{"compound": "In-Ga-Zn oxide (amorphous, 2:1:1 metal atomic ratio)", "system": "hydroxyl's O at an O vacancy holding two H (charge +2)", "method": "LAK on r²SCAN geometries", "remark": "such values missed their lab check; a learned potential made the glass; some sites include a lasting rearrangement of the glass", "mean magnitude of the ¹⁷O quadrupolar coupling constant C_Q over 8 sites [MHz]": 6.08, "minimum magnitude of the ¹⁷O quadrupolar coupling constant C_Q over 8 sites [MHz]": 4.94, "unsigned ¹⁷O QCC (C_Q), max. over 8 sites [MHz]": 7.03, "standard deviation (1σ) of the magnitude of the ¹⁷O quadrupolar coupling constant C_Q over 8 sites [MHz]": 0.72}
{"compound": "In-Ga-Zn oxide (amorphous, 10:1:1 metal atomic ratio)", "system": "O atom (of those within 4 Å) whose 1s level changes most at an O vacancy holding one H (charge -1; with two electrons trapped on metals)", "method": "DFT-r2SCAN", "remark": "such values missed their lab check; a learned potential made the glass; most sites may ionize in a larger cell; some sites aren't minima in HSE06; some sites include a lasting rearrangement of the glass; most sites are probably less stable than at charge +1", "mean magnitude of the nuclear quadrupole coupling constant C_Q of ¹⁷O over the 4 sites bonded to 3 In [MHz]": 4.60, "mean abs(C_Q) of ¹⁷O bonded to 3 In and 1 Zn (3 sites) [MHz]": 2.12, "mean magnitude of the nuclear quadrupole coupling constant C_Q of ¹⁷O over the 3 sites bonded to 4 In [MHz]": 2.63}